With DFT (PBE), we obtain for B32 LiAl a volume of 16.0 Å³/atom.